Within DFT-r2SCAN, Ti4RhIr (C2/m, No. 12) is found to have a nearest neighbours (Ti–Rh) of 2.67 Å and a nearest neighbours (Ti–Ir) of 2.68 Å. Within DFT-r2SCAN, EuBe13 (Fm-3c) is found to have a field gradient Vzz (Eu) of 0.00 ×10²¹ V/m². Within r2SCAN+rVV10, C15H11ClO2 (P-1, No. 2) is found to have a distance to the next valence band of 0.05 eV. RuCuZn (P4/nmm, No. 129) was studied in DFT-r2SCAN, where its nearest neighbours (Cu–Cu) equals 2.49 Å, its nearest neighbours (Cu–Zn) equals 2.54 Å and its nearest neighbours (Ru–Ru) equals 2.56 Å.